First-principles data

Crystal	System	Functional	Remark	Gibbs free energy rise ΔG (25 °C, between the two barrier-defining points of ωB97M-V) [kJ/mol]
the aqueous cleavage of the Si-O bond of Si(OH)3-OSiH3 (a cluster model of SiO2) by H3PO4	6 further explicit waters, etchant at 1 mol/L, associative path	B3LYP-D4/C-PCM	this method missed its lab check	68.6
aqueous oxidation of the Si-Sb bond of SiH2(OH)-SbH2 (a cluster model of antimony-doped silicon) by H2O2 with F⁻	3 extra waters included explicitly, relative to the preassociated etchant at 1 M, multistep oxidation path	B3LYP-D4/C-PCM	this method missed its lab check	67.8
Si–C bond cleavage in the SiC or SiCO cluster model Si(OH)F<sub>2</sub>-CH<sub>2</sub>SiH<sub>3</sub> by NH<sub>2</sub>O⁻ in aqueous solution	microsolvated by 3 extra waters, 1 mol/L etchant, associative route	B3LYP-D4/C-PCM	this method missed its lab check	132.7
the aqueous cleavage of the Ge-Si bond of GeH2(SiH3)-SiH3 (a cluster model of SiGe) by HF2⁻	1 further explicit water, etchant at 1 mol/L, direct path with no adduct	B3LYP-D4/C-PCM	this method missed its lab check; with so few waters the barrier may be far off; ωB97M-V's barriers for Ge and SiGe are far above those from measured etch rates	167.2
breaking of the Si-O bond in a cluster model of SiO<sub>2</sub>, Si(OH)F<sub>2</sub>-OSiH<sub>3</sub>, on reaction with F⁻ in the aqueous phase	microsolvated by 4 extra waters, 1 mol/L etchant, associative route	B3LYP-D4/C-PCM	this method missed its lab check	58.2
H<sub>3</sub>O⁺-mediated Si–O bond hydrolysis in Si(CH<sub>3</sub>)(OH)<sub>2</sub>–OH (low-k SiCOH cluster model) in aqueous solution	microsolvated by 3 extra waters, 1 mol/L etchant, associative route	B3LYP-D4/C-PCM	this method missed its lab check; probably too high, as the hydronium must stay beside the bond	88.4
wet-etch reaction in which liquid water breaks the Ge-Ge bond of germanium modeled as a GeH<sub>2</sub>(GeH<sub>3</sub>)-GeH<sub>3</sub> cluster	direct pathway with no adduct intermediate, in pure water, 6 extra water molecules treated explicitly	B3LYP-D4/C-PCM	this method missed its lab check; rough, as its top isn't a saddle; ωB97M-V's barriers for Ge and SiGe are far above those from measured etch rates	167.9
the aqueous cleavage of the Si-Si bond of Si(SiH3)F2-SiH3 (a cluster model of silicon) by HF2⁻	1 further explicit water, etchant at 1 mol/L, associative path	B3LYP-D4/C-PCM	this method missed its lab check; with so few waters the barrier may be far off	74.7
breaking of the Si-N bond in a cluster model of SiCN, SiF<sub>3</sub>-N(CH<sub>3</sub>)<sub>2</sub>, on reaction with F⁻ in the aqueous phase	microsolvated by 3 extra waters, 1 mol/L etchant, associative route	B3LYP-D4/C-PCM	this method missed its lab check; rough, as its top isn't a saddle; ωB97M-V's Si-N barriers are far below those from measured etch rates	38.8
Ge–O bond cleavage in Ge(OH)<sub>3</sub>-OSiH<sub>3</sub> (a cluster model of SiGe oxide) by H<sub>3</sub>PO<sub>4</sub> in aqueous solution	microsolvated by 6 extra waters, 1 mol/L etchant, associative route	B3LYP-D4/C-PCM	this method missed its lab check	35.9
the aqueous cleavage of the Sn-O bond of Sn(OH)3-OSn(OH)3 (a cluster model of SnO2) by F⁻	6 further explicit waters, etchant at 1 mol/L, a path on which the metal first binds the new group	B3LYP-D4/C-PCM	this method missed its lab check; rough, as its top isn't a saddle; the metal has fewer neighbors than in many solids, so may react far more easily than its film; the metal may hold too few waters; ωB97M-V's barriers on metals are below measured ones; forms with a further bridge, which can be much lower, were left out	43.8
the aqueous oxidation of the Si-Si bond of SiHF-Si on an edge of a ten-atom cage cut from silicon and capped with H, as on a (100) face (a cluster model of silicon) by peracetic acid with HF	3 further explicit waters, etchant at 1 mol/L, its parts already together, multistep oxidation	B3LYP-D4/C-PCM	this method missed its lab check	65.1
W-O bond breaking by OH⁻(aq) in WO<sub>3</sub> modeled as a WO<sub>2</sub>(OH)-OWO<sub>2</sub>OH cluster	reactants plus 3 explicit H2O, etchant conc. 1 M, hydrolysis route	B3LYP-D4/C-PCM	this method missed its lab check; the vibrations don't confirm a saddle; the metal has fewer neighbors than in many solids, so may react far more easily than its film; the metal may hold too few waters; ωB97M-V's barriers on metals are below measured ones; forms with a further bridge, which can be much lower, were left out	49.3
aqueous Si-N scission with the H<sub>3</sub>PO<sub>4</sub>/H<sub>3</sub>O⁺ pair as the etchant (Si(CH<sub>3</sub>)<sub>3</sub>-NHSiH<sub>3</sub> cluster for SiCN)	explicit solvation by 3 extra waters, 1 molar etchant in preassociated form, direct channel, not via an adduct	B3LYP-D4/C-PCM	this method missed its lab check; ωB97M-V's Si-N barriers are far below those from measured etch rates	49.1
Ge(GeH<sub>3</sub>)<sub>3</sub>-H germanium model cluster with its Ge-H bond oxidized by H<sub>2</sub>O<sub>2</sub> + NH<sub>3</sub> in aqueous solution	concerted oxidation pathway, 3 extra explicit waters, 1 mol L⁻¹ pre-associated etchant	B3LYP-D4/C-PCM	this method missed its lab check; ωB97M-V's barriers for Ge and SiGe are far above those from measured etch rates	117.0
reaction of NbO(OH)2–ONbO(OH)2 (model compound for Nb2O5) with HF and the H3O⁺ ion that cleaves the Nb–O linkage in water	reactants plus 3 explicit H2O, preformed etchant complex conc. 1 M, incoming group attaches to the metal first	B3LYP-D4/C-PCM	this method missed its lab check; the metal has fewer neighbors than in many solids, so may react far more easily than its film; the metal may hold too few waters; ωB97M-V's barriers on metals are below measured ones; forms with a further bridge, which can be much lower, were left out	36.5
aqueous reaction of HCl with ZrF<sub>3</sub>-NH<sub>2</sub> (a model cluster for the oxidised surface of zirconium nitride) that breaks the Zr–N bond	3 extra explicit H2O, [preassociated etchant] = 1 M, via initial coordination of the entering group to the metal	B3LYP-D4/C-PCM	this method missed its lab check; the metal has fewer neighbors than in many solids, so may react far more easily than its film; the metal may hold too few waters; ωB97M-V's barriers on metals are below measured ones	41.8
Ta–N bond breaking by OH⁻(aq) in the TaO(OH)<sub>2</sub>-NHTaO(OH)<sub>2</sub> cluster model of an oxidized Ta nitride surface	reactants plus 3 explicit H2O, etchant conc. 1 M, hydrolysis route	B3LYP-D4/C-PCM	this method missed its lab check; the metal has fewer neighbors than in many solids, so may react far more easily than its film; the metal may hold too few waters; ωB97M-V's barriers on metals are below measured ones; forms with a further bridge, which can be much lower, were left out	35.9
HCl-induced Hf–O bond scission in HfF<sub>3</sub>-OSi(OH)<sub>3</sub> (a cluster representing hafnium silicate) in water	3 extra explicit H2O, [preassociated etchant] = 1 M, via initial coordination of the entering group to the metal	B3LYP-D4/C-PCM	this method missed its lab check; the metal has fewer neighbors than in many solids, so may react far more easily than its film; the metal may hold too few waters; ωB97M-V's barriers on metals are below measured ones; forms with a further bridge, which can be much lower, were left out	52.5
hydrolysis of the Zn–Te bond in the ZnTe cluster model Zn(OH)(H<sub>2</sub>O)<sub>2</sub>-TeH by H2O in aqueous solution	model with 3 extra explicit waters, bond hydrolysis in pure water	B3LYP-D4/C-PCM	this method missed its lab check; the vibrations don't confirm a saddle; the metal has fewer neighbors than in many solids, so may react far more easily than its film; the metal may hold too few waters; ωB97M-V's barriers on metals are below measured ones	55.6
the aqueous cleavage of the W-N bond of WO2(OH)-NHWO2OH (a cluster model of the oxidised surface of a nitride of W) by F⁻	3 further explicit waters, etchant at 1 mol/L, a path on which the metal first binds the new group	B3LYP-D4/C-PCM	this method missed its lab check; the metal has fewer neighbors than in many solids, so may react far more easily than its film; the metal may hold too few waters; ωB97M-V's barriers on metals are below measured ones; forms with a further bridge, which can be much lower, were left out	4.5
Si–Si bond breaking by F⁻ attack on Si(SiH<sub>3</sub>)(OH)<sub>2</sub>-SiH<sub>3</sub> in water (cluster model for Si)	microsolvated by 6 extra waters, 1 mol/L etchant, associative route	B3LYP-D4/C-PCM	this method missed its lab check	52.6
aqueous cleavage of the Si-N bond of Si(SiH3)(NH2)2-NHSiH3 (a cluster model of silicon-rich nitride) by HF with H3O⁺	associative mechanism, 3 additional explicit waters, preformed etchant complex at 1 mol/L	B3LYP-D4/C-PCM	this method missed its lab check; probably overstates the barrier, as another protonated group would leave first; ωB97M-V's Si-N barriers are far below those from measured etch rates	51.5
Si–Ge bond scission in SiH(GeH<sub>3</sub>)<sub>2</sub>-GeH<sub>3</sub>, a molecular model of SiGe, via acidic hydrolysis with H<sub>3</sub>O⁺ in water	3 more waters included explicitly, 1 mol dm⁻³ etchant, proceeds directly with no adduct	B3LYP-D4/C-PCM	this method missed its lab check; probably too high, as the hydronium must stay beside the bond; ωB97M-V's barriers for Ge and SiGe are far above those from measured etch rates	184.1